An O atom (bonded to 3 Ga; 1.99 Å from the defect) at interstitial H (charge -1; as a hydroxyl; nearest metals Ga at 2.4 Å, Ga at 2.5 Å, Ga at 2.7 Å, Ga at 2.9 Å and Ga at 3.2 Å) in Ga2O3 with an amorphous structure was studied in r²SCAN (remark: such values missed their lab check; a learned potential made the glass; metals trap two of the electrons; includes a lasting rearrangement of the glass; the sign means little, as η is near 1), where its quadrupole coupling C_Q of ¹⁷O equals -4.20 MHz and its field-gradient asymmetry η equals 0.96.
An O atom (bonded to 2 In and 1 Ga; 2.75 Å from the defect) at an O vacancy holding one H (charge +1; as H on metal; the missing O was bonded to 2 In and 1 Ga; nearest metals Ga at 1.7 Å, In at 2.1 Å, In at 2.3 Å, Ga at 3.4 Å and Ga at 3.5 Å) in amorphous InGaO_x (In/Ga = 1/2) was studied in LAK on r2SCAN geometries (remark: such values missed their lab check; a learned potential made the glass), where its quadrupole coupling C_Q of ¹⁷O equals 5.57 MHz.
An O atom (bonded to 2 Ga and 1 Zn; 3.70 Å from the defect) at an O vacancy holding two H (charge 0; as two H on metals; the missing O was bonded to 2 Ga and 1 Zn; nearest metals Ga at 1.7 Å, Ga at 2.0 Å, Zn at 2.4 Å, Zn at 3.0 Å and Zn at 3.3 Å) in amorphous GaZnO_x (Ga/Zn = 1/1) was studied in HSE06 on r2SCAN geometries (remark: such values missed their lab check; a learned potential made the glass), where its quadrupole coupling C_Q of ¹⁷O equals 4.97 MHz.
Within LAK on r2SCAN geometries, an O atom (bonded to 2 In and 2 Zn; 3.48 Å from the defect) at interstitial H (charge -1; as a hydroxyl; nearest metals Zn at 2.0 Å, Zn at 2.3 Å, Zn at 2.5 Å, Zn at 2.5 Å and Zn at 2.8 Å) in amorphous InZnO_x (In/Zn = 1/5) (remark: such values missed their lab check; a learned potential made the glass; it may ionize in a larger cell; metals trap two of the electrons, and in HSE06 such forms are almost never as stable as charge +1) is found to have a quadrupole coupling C_Q of ¹⁷O of -1.52 MHz.
Within HSE06 on r2SCAN geometries, an O atom (bonded to 1 In, 1 Ga and 1 Zn; 2.93 Å from the defect) at an O vacancy holding one H (charge -1; as H on metal; the missing O was bonded to 2 In, 1 Ga and 1 Zn; nearest metals In at 1.8 Å, In at 2.2 Å, Ga at 2.4 Å, Zn at 2.8 Å and Zn at 3.4 Å) in amorphous In-Ga-Zn oxide (In:Ga:Zn = 2:1:3) (remark: such values missed their lab check; a learned potential made the glass; it may ionize in a larger cell; metals trap two of the electrons, and in HSE06 such forms are almost never as stable as charge +1; includes a lasting rearrangement of the glass) is found to have a quadrupole coupling C_Q of ¹⁷O of 4.78 MHz.
Within LAK on r2SCAN geometries, an O atom (bonded to 2 In, 1 Ga and 1 Zn; 2.40 Å from the defect) at an O vacancy holding one H (charge -1; as H on metal; the missing O was bonded to 3 In and 1 Ga; nearest metals In at 2.2 Å, In at 2.6 Å, Ga at 2.7 Å, In at 2.8 Å and In at 3.3 Å) in amorphous 5:1:6 indium-gallium-zinc oxide (remark: such values missed their lab check; a learned potential made the glass; it may ionize in a larger cell; metals trap two of the electrons, and in HSE06 such forms are almost never as stable as charge +1) is found to have a quadrupole coupling C_Q of ¹⁷O of -3.32 MHz.
Within r²SCAN, an O atom (bonded to 1 Ga and 2 Zn; 2.65 Å from the defect) at an O vacancy holding one H (charge +1; as H on metal; the missing O was bonded to 1 Ga and 3 Zn; nearest metals Zn at 1.7 Å, Zn at 2.1 Å, Zn at 2.2 Å, Ga at 3.0 Å and Zn at 3.4 Å) in amorphous GaZnO_x (Ga/Zn = 1/5) (remark: such values missed their lab check; a learned potential made the glass) is found to have a quadrupole coupling C_Q of ¹⁷O of 4.46 MHz and a field-gradient asymmetry η of 0.81.
An O atom (neighbours Zn at 1.93 Å (which has 4 O), In at 2.16 Å (6 O), In at 2.21 Å (5 O), In at 2.23 Å (5 O); 2.73 Å from the defect) at an O vacancy holding one H (charge +1; as H on metal; the missing O was bonded to 2 In and 2 Zn; nearest metals Zn at 1.9 Å, In at 2.1 Å, Zn at 2.6 Å, In at 3.0 Å and In at 3.6 Å) in amorphous InZnO_x (In/Zn = 1/1) was studied in HSE06 on r2SCAN geometries (remark: such values missed their lab check; a learned potential made the glass), where its quadrupole coupling C_Q of ¹⁷O equals -1.55 MHz and its field-gradient asymmetry η equals 0.70.
Within r2SCAN with semicore states, an O atom (bonded to 3 Ga at 1.90 to 1.98 Å) in amorphous In-Ga oxide (In:Ga = 1:1) (defect-free, quenched sample 6) (remark: such values missed their lab check; a learned potential made the glass) is found to have a quadrupole coupling C_Q of ¹⁷O of 3.83 MHz.
An O atom (bonded to 1 Ga and 3 Zn; 2.82 Å from the defect) (the higher in coupling of 2 such) at an O vacancy (charge 0; the missing O was bonded to 4 Zn; nearest metals Zn at 1.5 Å, Zn at 1.6 Å, Zn at 1.9 Å, Zn at 2.2 Å and Zn at 3.1 Å) in amorphous Ga-Zn oxide (Ga:Zn = 1:2) was studied in r²SCAN (remark: such values missed their lab check; a learned potential made the glass), where its quadrupole coupling C_Q of ¹⁷O equals 2.31 MHz and its field-gradient asymmetry η equals 0.71.
An O atom (bonded to 3 Ga at 1.84 to 1.89 Å) (the highest in coupling of 3 such) in amorphous In-Ga oxide (In:Ga = 1:5) (defect-free, quenched sample 6) was studied in r2SCAN with semicore states (remark: such values missed their lab check; a learned potential made the glass), where its quadrupole coupling C_Q of ¹⁷O equals 6.00 MHz.
An O atom (bonded to 2 In and 2 Ga; 2.99 Å from the defect) at an O vacancy holding two H (charge 0; as two H on metals; the missing O was bonded to 1 In, 1 Ga and 1 Zn; nearest metals Zn at 1.8 Å, Ga at 2.1 Å, In at 2.6 Å, Ga at 3.1 Å and Ga at 3.2 Å) in amorphous In-Ga-Zn oxide (In:Ga:Zn = 1:2:1) was studied in HSE06 on r2SCAN geometries (remark: such values missed their lab check; a learned potential made the glass), where its quadrupole coupling C_Q of ¹⁷O equals 2.68 MHz.
An O atom (bonded to 2 In and 2 Ga at 1.94 to 2.38 Å) in amorphous InGaO_x (In/Ga = 2/1) (defect-free, melt-quenched sample 6) was studied in r2SCAN with semicore states (remark: such values missed their lab check; a learned potential made the glass), where its quadrupole coupling C_Q of ¹⁷O equals 3.40 MHz.
An O atom (bonded to 1 In and 2 Ga; 3.49 Å from the defect) at an O vacancy holding one H (charge +1; as H on metal; the missing O was bonded to 1 In and 2 Ga; nearest metals Ga at 1.8 Å, Ga at 1.9 Å, In at 2.4 Å, Ga at 3.2 Å and Ga at 3.5 Å) in amorphous 1:4:1 indium-gallium-zinc oxide was studied in LAK on r2SCAN geometries (remark: such values missed their lab check; a learned potential made the glass; the sign means little, as η is near 1), where its quadrupole coupling C_Q of ¹⁷O equals -3.96 MHz.
An O atom (bonded to 4 In; 3.69 Å from the defect) at two interstitial H from a split H2 (charge 0; as one H on metal and a hydroxyl; the metals nearest to either H are In at 1.8 Å, Zn at 2.3 Å, In at 2.6 Å, In at 2.8 Å and In at 3.2 Å) in amorphous InZnO_x (In/Zn = 5/1) was studied in r²SCAN (remark: such values missed their lab check; a learned potential made the glass), where its quadrupole coupling C_Q of ¹⁷O equals 2.68 MHz and its field-gradient asymmetry η equals 0.04.
Within LAK on r2SCAN geometries, an O atom (bonded to 3 In and 1 Zn at 2.07 to 2.25 Å) in amorphous InZnO_x (In/Zn = 2/1) (defect-free, melt-quenched sample 3) (remark: such values missed their lab check; a learned potential made the glass) is found to have a quadrupole coupling C_Q of ¹⁷O of -2.21 MHz.
Within HSE06 on r2SCAN geometries, an O atom (bonded to 3 In; to 4 In without the defect; 3.16 Å from the defect) at interstitial H (charge +1; as a hydroxyl; nearest metals In at 2.6 Å, In at 2.7 Å, In at 2.7 Å, In at 2.9 Å and In at 2.9 Å) in In2O3 with an amorphous structure (remark: such values missed their lab check; a learned potential made the glass) is found to have a quadrupole coupling C_Q of ¹⁷O of 5.58 MHz.
Within r2SCAN with semicore states, an O atom (bonded to 1 In, 1 Ga and 1 Zn at 1.83 to 2.13 Å) in amorphous In-Ga-Zn oxide (In:Ga:Zn = 10:1:1) (defect-free, quenched sample 7) (remark: such values missed their lab check; a learned potential made the glass; the sign means little, as η is near 1) is found to have a quadrupole coupling C_Q of ¹⁷O of -4.38 MHz.
An O atom (bonded to 1 In, 2 Ga and 1 Zn; to 1 In, 1 Ga and 2 Zn without the defect; 2.05 Å from the defect) at an O vacancy (charge +2; the missing O was bonded to 2 In, 1 Ga and 1 Zn; nearest metals Ga at 2.1 Å, Zn at 2.4 Å, In at 2.4 Å, In at 2.7 Å and Ga at 3.0 Å) in amorphous 2:1:2 indium-gallium-zinc oxide was studied in LAK on r2SCAN geometries (remark: such values missed their lab check; a learned potential made the glass; includes a lasting rearrangement of the glass; the sign means little, as η is near 1), where its quadrupole coupling C_Q of ¹⁷O equals -2.46 MHz.
Within LAK on r2SCAN geometries, an O atom (of a hydroxyl; neighbours Zn at 2.03 Å (which has 4 O), Zn at 2.12 Å (5 O), In at 2.37 Å (5 O); H at 0.968 Å; 0.97 Å from the defect) at interstitial H (charge -1; as a hydroxyl; nearest metals Zn at 2.5 Å, Zn at 2.6 Å, In at 2.8 Å, Ga at 2.9 Å and Zn at 3.1 Å) in low-density a-InGaZnO4 model with ρ = 5.24 g·cm⁻³ (remark: such values missed their lab check; a learned potential made the glass; the structure isn't a minimum in HSE06; metals trap two of the electrons, and in HSE06 such forms are almost never as stable as charge +1) is found to have a quadrupole coupling C_Q of ¹⁷O of -6.63 MHz and a field-gradient asymmetry η of 0.65.
Within LAK on r2SCAN geometries, an O atom (bonded to 1 In and 2 Ga at 1.85 to 2.18 Å) in amorphous InGaO_x (In/Ga = 3/1) (defect-free, melt-quenched sample 7) (remark: such values missed their lab check; a learned potential made the glass) is found to have a quadrupole coupling C_Q of ¹⁷O of -4.94 MHz.
An O atom (bonded to 3 In and 1 Zn; 2.70 Å from the defect) at interstitial H (charge +1; as a hydroxyl; nearest metals In at 2.6 Å, Ga at 2.7 Å, In at 2.7 Å, In at 2.8 Å and In at 2.8 Å) in amorphous In-Ga-Zn oxide (In:Ga:Zn = 3:1:1) was studied in HSE06 on r2SCAN geometries (remark: such values missed their lab check; a learned potential made the glass), where its quadrupole coupling C_Q of ¹⁷O equals -2.98 MHz.
An O atom (bonded to 2 In and 1 Ga; 3.78 Å from the defect) at interstitial H (charge +1; as a hydroxyl; nearest metals In at 2.6 Å, In at 2.6 Å, Ga at 2.6 Å, Ga at 2.7 Å and In at 3.0 Å) in amorphous 3:2:1 indium-gallium-zinc oxide was studied in r²SCAN (remark: such values missed their lab check; a learned potential made the glass; the sign means little, as η is near 1), where its quadrupole coupling C_Q of ¹⁷O equals -3.57 MHz and its field-gradient asymmetry η equals 0.97.
An O atom (bonded to 1 Ga and 2 Zn; 2.73 Å from the defect) at an O vacancy with two H 3.4 and 5.8 Å away (charge +2; as one H on metal and a hydroxyl; the missing O was bonded to 2 Ga and 1 Zn; the metals nearest to the vacant site are Ga at 1.7 Å, Ga at 2.0 Å, Zn at 2.2 Å, Ga at 3.3 Å and Zn at 3.4 Å) in amorphous GaZnO_x (Ga/Zn = 2/1) was studied in LAK on r2SCAN geometries (remark: such values missed their lab check; a learned potential made the glass; includes a lasting rearrangement of the glass), where its quadrupole coupling C_Q of ¹⁷O equals 4.93 MHz.